DFT results

With harmonic transition-state theory on RPBE//rev-vdW-DF2, we obtain for the step IrO(L)* → Ir(L)* + O* on Ir(111) (L = N,N'-dimethylacetamidinate) (Me-amd: N,N'-dimethylacetamidinate) (remark: the barrier may be far too high, as the path may not begin at the reactant's lowest pose) a log10 of the forward rate constant in s⁻¹ (200 °C) of 7.9, a log10 of the forward rate constant in s⁻¹ (300 °C) of 9.0, a log10 of the forward rate constant in s⁻¹ (400 °C) of 9.8 and a log10 of the backward rate constant in s⁻¹ (300 °C, per site at unit coverages) of 6.0.
With harmonic transition-state theory on RPBE//rev-vdW-DF2, we obtain for the reaction cyclo[CH2CHCHCHCHCH]* → C6H6* + H* on Si-terminated TiSi(210) (axes b < c < a) a log10 of the forward rate constant in s⁻¹ (200 °C) of 13.0, a log10 of the forward rate constant in s⁻¹ (300 °C) of 13.1, a log10 of the forward rate constant in s⁻¹ (400 °C) of 13.1 and a log10 of the backward rate constant in s⁻¹ (300 °C, per site at unit coverages) of 2.9.